First-principles data

| Compound | Symmetry | Method | Average volume per atom [Å³/atom] |
|---|---|---|---|
| CaVGe3 | P63/mmc | DFT-r2SCAN | 19 |
| La₅PdRu₂ | I4/mcm | DFT-r2SCAN | 27 |